Simulation summary

Crystal  Symmetry  Functional  Remark  Energy of mixing from CaTiO3 and CaTiS3 in the I4/mcm structure [meV/atom]
Ca2Ti2S5O  Fmm2  HSE06  doubtful: the cell and its end members may not have kept one structure  53.71